Formula  Symmetry  Case  Theory  Remark  Result  measured
face-centered cubic Zr (110) surface  -  11.0 Å slab  PBEsol+SOC  -  surface energy 1.83 J/m2  Zr (α (hcp), P63/mmc): mean surface energy = 1.9 J/m²
BaSrBi2NiTe2O12  R3  -  PBEsol+DMFT  -  largest lasting moment of a d shell in the paramagnet 1.864 μB; largest instantaneous moment of a d shell 1.903 μB  -
tetragonal Fe6Co  I4/mmm  -  BEEF-vdW  doubtful: it includes the strain energy of another functional's geometry  formation energy -0.01 eV/atom  -
rhombohedral In2GaAl3N6  R3  substitutional P on the N site (PN) (site 2 of 4), 1 in every 24 substituted  HSE06  -  calculated widest gap near the Fermi level 2.325 eV; calculated gap between filled and empty levels 2.325 eV  -